Simulation summary

| Crystal | Case | Theory | Remark | Initial-state energy relative to the isolated neutral dangling bond and gas-phase HCl [eV] |
|---|---|---|---|---|
| Ge dangling bond backed by two Ge atoms and one Si atom near the interface of SiO<sub>2</sub> on Si<sub>0.25</sub>Ge<sub>0.75</sub>(001) at its own lattice constant | 0.5 Å into the Si0.25Ge0.75 from interface 2, total charge 0, reaction: Ge• + HCl → Ge-Cl + H | LC-ωPBE | one path at one site in one model; the released atom ends up bonded, not free; an end point may not be fully relaxed; the path dips below its start; the reactants have a lower arrangement; not checked against measurements | 0.76 |